Computed values

PET-OMAD-S (machine-learned potential) run on barium hafnium sulfide in Cmcm, orthorhombic finished: E_f = -1.81 eV per atom
DFT-r2SCAN run on YbRh2 in Fd-3m, neutral Yb vacancy, 24-atom cell, Yb-rich (remark: doubtful: it includes the strain energy of another functional's geometry) finished: ΔEf = 4.29 eV
DFT-r2SCAN run on HfZrSn(100) slab in Pnma, orthorhombic, 11.7 Å film finished: specific surface energy = 1.72 J/m^2
DFT-HSE06 run on MgLa2Y in P4mm, Hf substituting for Y, 1 in 8 (remark: doubtful: the cells may differ in a second way, such as a distortion that only some of them made, so their differences needn't come from the stated change) finished: DOS near EF (about ±0.4 eV) = 0.984 states/eV per atom
PET-OMAD-S (machine-learned potential) run on Ti4Pd2SiGe3 in Amm2 finished: speed of sound (shear waves, polycrystal) = 3.162 km/s, Debye temperature derived from elastic moduli = 424.1 K
OFR2 run on CaLaAgSe3(001) slab in P2_1/m, monoclinic, 17.9 Å film (remark: doubtful: it includes the strain energy of another functional's geometry) finished: specific surface energy = 0.42 J/m^2
HSEsol run on Sc4Rh2NiGa in R-3m, rhombohedral finished: DOS near EF (about ±0.2 eV) = 0.434 states/eV per atom
DFT-PBEsol run on HfFePdAl in I-4m2, tetragonal, neutral missing palladium atom (v_Pd), 32-atom cell finished: DOS near EF (about ±0.4 eV) = 0.625 states/eV per atom, spin polarization ratio near the Fermi energy = -5.90 %, M_tot per cell = 0.732 μ_B, maximum local spin moment = 1.566 μ_B